Calculated properties

* Na and Y co-doped wurtzite ZnO (4.17% and 4.17% of cation sites, respectively), cell and ions relaxed to zero stress, one Zn44Na2Y2O48 SQS cell, single ferroelectric domain: PBEsol (remark: not checked against measurements) piezoelectric stress constant e33 1.46 C/m², piezoelectric stress constant e31 -0.64 C/m², piezoelectric stress constant e15 -0.48 C/m², e31,f -1.49 C/m²